DFT results

OZn, S at the O position neighboring an O vacancy, charge +1, spin 1/2, about Cs symmetry, nucleus: O with 4 Zn at 1.93 to 2.00 Å, 1.93 Å from the atom with the most spin, mean of 2 alike
functional: HSE06
remark: this charge is never the stable one
¹⁷O hyperfine coupling (Axx + Ayy + Azz)/3: -13.0 MHz
anisotropic ¹⁷O hyperfine coupling constant b (A∥ = a + 2b): -4.29 MHz
¹⁷O quadrupolar coupling constant CQ: -1.48 MHz
ηQ: 0.73
Voronoi spin population of the atom: 0.025 electrons
spin-up minus spin-down s occupation in the atom's PAW sphere: 0.002 electrons

α-Al2O3 [R-3c], N at the O position neighboring Zn at the Al position, charge +1, spin 1/2, about C1 symmetry, nucleus: O with 1 N at 1.42 Å, 1 Zn at 1.97 Å and 2 Al at 1.99 to 2.16 Å, 1.42 Å from the atom with the most spin
functional: PBEsol on HSE06 geometries
remark: this charge is never the stable one
¹⁷O hyperfine coupling (Axx + Ayy + Azz)/3: -7.11 MHz
anisotropic ¹⁷O hyperfine coupling constant b (A∥ = a + 2b): -23.7 MHz
¹⁷O quadrupolar coupling constant CQ: -11.5 MHz
Voronoi spin population of the atom: 0.126 electrons